Simulation summary

* PbSi4C5 (I-4): HSE calculated electronic band gap 2.77 eV
* aluminum arsenide, +2% biaxial strain in (111), no Poisson relaxation: MACE-MPA-0+D3(BJ) (machine-learned potential) E_strained − E_unstrained 11.78 meV per atom, average in-plane stress (tensile positive) 3.961 GPa
* Mg5ZnS2Te4 (P3m1): r2SCAN+SOC average volume per atom 29.0 Å³/atom
* NaMgZnBO3Br2 (R3): HSE average volume per atom 21.4 Å³/atom
* Zr2NiPb (P2_1/m): MACE-MPA-0 (machine-learned potential) (remark: doubtful: it relaxed to a cell whose proportions differ from the given one's by over 8%) average volume per atom 20.7 Å³/atom
* CsKBi2O4 (C2): r2SCAN+D3(BJ) hole eff. mass (directional harmonic avg.) 1.941 m_0
* SrAgSb (P-6m2): r²SCAN N(E) within ~0.2 eV of E_F 0.151 states/eV per atom, average v_F 3.576 10⁵ m/s
* CrMo2Os6Si3 (Immm): GGA-PBEsol lowest zone-centre optic mode frequency (negative when imaginary) -73.01 cm^-1
* Hg2Zn3Se2Te3 (R3m): r²SCAN (remark: without LO-TO splitting) ω_max(Γ) 225 cm^-1
* ZrP (Fm-3m): r²SCAN N(E) within ~0.2 eV of E_F 0.459 states/eV per atom, average v_F 8.008 10⁵ m/s, direction-averaged Drude plasma frequency 6.675 eV, directionally averaged resistivity–mean free path product 9.555 10⁻¹⁶ Ω m²
* Ti2NbAl3 (P-3m1): r²SCAN ρ(300 K) 40.5 μΩ·cm
* MoCu (P4/mmm), lattice fixed to that of MoIr: HSE calculated electronic band gap 0.00 eV
* MgCdZn2O4 (I-4m2), +1% (001) biaxial strain: GGA-PBEsol average volume per atom 10.7 Å³/atom
* nickel tungstate (P2/c), +1.5% biaxial strain in (010), no Poisson relaxation: HSE (remark: not the ground state) calculated electronic band gap 3.67 eV; vs lab value: unstrained NiWO4 (wolframite, P2/c): band gap 2.97 eV
* In2BAs2Sb (Imm2): WC average volume per atom 24.2 Å³/atom
* KZrAsO5 (C2/c): r2SCAN0+SOC calculated smallest direct gap 6.207 eV